Computed values

Q: What does r²SCANh give for MgSnN2 (magnesium tin nitride) (Pna21, #33)?
A: The average volume per atom is 13.8 A^3/atom.

Q: What does r2SCAN give for the (130) facet of ScRh2Si (Cmcm, #63)?
A: The work function is 4.27 eV.

Task: estimate the RPBE result for Tb3Au3Ga8 (Immm, #71).
Answer: ΔE_H (RPBE) -0.258 eV

Q: What does a learned potential, on slabs that it relaxed and DFT didn't give for InNbS2 (P-6m2, #187)?
A: The mean surface energy γ of the equilibrium morphology (slabs relaxed by ML force field, not by DFT) is 0.85 J/m^2, the surface area share of the dominant form in the equilibrium morphology (slabs relaxed by ML potential, not DFT) is 37 %, the Wulff shape flatness (MLIP-relaxed slabs, no DFT relaxation) is 1.964, the elongation of the equilibrium crystal shape from slabs relaxed with a machine-learned potential rather than DFT is 1 and the equilibrium morphology sphericity (slabs optimised by ML potential, not by DFT) is 0.88.

Task: estimate the r2SCAN result for NaZrNi (Cmcm, #63).
Answer: shear modulus μ 18 GPa and elastic modulus (E) 46 GPa

Task: estimate the r2SCAN result for Cu2Ga2Te3S (C2, #5).
Answer: magnetic moment 0.00 Bohr magnetons per atom

Task: estimate the r2SCAN result for Be15CrO16 (Cm, #8).
Answer: K0 213 GPa

Task: estimate the r²SCANh result for Ca7CuPd8Te8O48 (P-1, #2) (remark: the magnetic order is undecided).
Answer: magnetic moment 0.01 Bohr magnetons per atom

Q: What does r²SCAN+rVV10 give for NaInS2 (R-3m) (no spin)?
A: The formation energy per atom is -1.13 eV/atom.

Task: estimate the r²SCAN+U result for Lu16Cu15CrO48 (P1, #1).
Answer: formation energy per atom -2.31 eV/atom

Q: What does r²SCAN+rVV10 give for V(Hg)[0] in Rb2HgSnTe4 (I-42m, #121) (Hg-rich chemical potentials)?
A: The E_f is 1.95 eV.

Q: What does r²SCAN+rVV10 give for C5H9O2N (P21/c, #14)?
A: The formation energy per atom is -0.39 eV/atom.

Q: What does revTPSS give for CuAu (Imma, #74)?
A: The magnetic moment is 0.00 Bohr magnetons per atom.

Q: What does HSE06 give for rhombohedral Bi2Te3 (R-3m)?
A: The theoretical Eg (direct) is 0.66 eV.
In the lab, it shows a smallest direct gap of 0.18 eV.

Q: What does r2SCAN give for Zr5TiN6 (C2/m)?
A: The magnetic moment is 0.00 Bohr magnetons per atom.

Q: What does r2SCAN give for Ti6AuSb (Pm-3) (remark: the magnetic order is undecided)?
A: The magnetic moment is 0.00 Bohr magnetons per atom.

Q: What does r²SCAN+rVV10 give for NbW2O8 (P21/m, #11)?
A: The average volume per atom is 14.8 A^3/atom.

Q: What does r²SCAN+rVV10 give for Mg7Tl5 (C2/m, #12)?
A: The theoretical energy gap is 0.00 eV.

Q: What does r2SCAN give for BaFe2Al9 (P6/mmm, #191)?
A: The ρ_calc is 3.76 g/cm³, the E_hull (compound itself excluded from the hull) is -11 meV/atom, the crystal binding energy relative to isolated atoms is 3.91 eV/atom and the density of states at the Fermi energy is 0.46 per eV per atom.
Experiment gives it a density of 3.64 g/cm³ (single crystal, measured density).

Task: estimate the r2SCAN result for YMn6Sn6 (Y166) (P6/mmm, #191).
Answer: ρ_calc 7.28 g/cm³, E_hull (compound itself excluded from the hull) 3 meV/atom, crystal binding energy relative to isolated atoms 3.48 eV/atom and density of states at the Fermi energy 0.58 per eV per atom

Q: What does revTPSS give for Fe2P-type Pd2Ge?
A: The magnetic moment is 0.00 Bohr magnetons per atom.

Task: estimate the r²SCAN+U result for perovskite yttrium chromite.
Answer: OH* binding free energy ΔG_OH 0.35 eV, OER overpotential 0.72 V, reaction Gibbs energy ΔG of the OH-to-O step 1.21 eV and absolute deviation of ΔG_O − ΔG_OH from 1.6 eV 0.39 eV

Q: What does r2SCAN give for ScNi4Ge2 (P42/mnm, #136)?
A: The ρ_calc is 7.64 g/cm³, the E_hull (compound itself excluded from the hull) is 24 meV/atom, the crystal binding energy relative to isolated atoms is 4.83 eV/atom and the density of states at the Fermi energy is 0.89 per eV per atom.

Task: estimate the r2SCAN result for the (211) facet of NbCuAl2 (P4/mmm, #123).
Answer: work function 4.34 eV

Task: estimate the r²SCAN+rVV10 result for HfSe5 (Cmcm, #63).
Answer: formation energy per atom -0.76 eV/atom

Q: What does r2SCAN give for Sc5O7 (C2/m, #12)?
A: The shear modulus μ is 94 GPa and the elastic modulus (E) is 242 GPa.

Q: What does r2SCAN give for interstitial Cl in MgHf3N (Cmcm)?
A: The binding energy for single-Cl insertion is 0.39 eV, the volume occupied by a single inserted Cl atom is 16.6 Å3 and the change in the cell's net magnetic moment due to a single chlorine interstitial is 0.00 Bohr magnetons.

Task: estimate the r2SCAN result for SrBiO2(NO3) (Cmcm, #63).
Answer: formation energy per atom -1.49 eV/atom

Q: What does r2SCAN give for the (10-13) surface of Lu4SnN3 (P63/mmc) (remark: perhaps lowered by a distortion)?
A: The surface energy per unit area is 1.67 J/m^2.

Q: What does r²SCAN+rVV10 give for HgGeTe (P3m1, #156)?
A: The magnetic moment is 0.00 Bohr magnetons per atom.

Task: estimate the r2SCAN result for the (023) surface of Sc4GaS2 (Cmcm).
Answer: work function 3.41 eV

Q: What does HSE06 give for Sb2TeS2 (R3m, #160)?
A: The theoretical energy gap is 0.90 eV.